Calculated properties

With DFT (r2SCAN), we obtain for an In atom (bonded to 6 O; to 5 O without the defect; 3.95 Å from the defect) at an O vacancy (charge +2; the missing O was bonded to 1 In, 1 Ga and 1 Zn; nearest metals Ga at 2.1 Å, Zn at 2.1 Å, In at 2.5 Å, Ga at 3.0 Å and Zn at 3.4 Å) in amorphous InGaZnO4 (a-InGaZnO4) (remark: such values missed their lab check, which had only other elements; a learned potential made the glass) a nuclear quadrupole interaction constant C_Q(¹¹⁵In) of -219 MHz and an asymmetry ηQ of the quadrupole coupling tensor of 0.54. With DFT (r2SCAN), we obtain for an In atom (bonded to 6 O at 2.06 to 2.45 Å) in amorphous indium gallium oxide with an atomic In:Ga ratio of 3:1 (defect-free, quenched sample 2) (remark: such values missed their lab check, which had only other elements; a learned potential made the glass) a nuclear quadrupole interaction constant C_Q(¹¹⁵In) of -201 MHz and an asymmetry ηQ of the quadrupole coupling tensor of 0.89. Calculations on an In atom (bonded to 5 O; 3.92 Å from the defect) at interstitial H (charge -1; as H on metal; nearest metals In at 1.9 Å, In at 2.1 Å, In at 2.9 Å, In at 3.2 Å and In at 3.7 Å) in amorphous In-Ga-Zn oxide (In:Ga:Zn = 3:1:1) with LAK on r²SCAN geometries (remark: such values missed their lab check, which had only other elements; a learned potential made the glass; usually not the lowest form at this charge; includes a lasting rearrangement of the glass) yield a nuclear quadrupole interaction constant C_Q(¹¹⁵In) of -164 MHz. With LAK on r²SCAN geometries, we obtain for an In atom (bonded to 6 O; 3.24 Å from the defect) at interstitial H (charge -1; as H on metal; nearest metals Zn at 1.6 Å, Zn at 1.8 Å, In at 2.6 Å, In at 2.8 Å and Zn at 3.2 Å) in amorphous indium zinc oxide with an atomic In:Zn ratio of 1:1 (remark: such values missed their lab check, which had only other elements; a learned potential made the glass; usually not the lowest form at this charge; includes a lasting rearrangement of the glass) a nuclear quadrupole interaction constant C_Q(¹¹⁵In) of 255 MHz.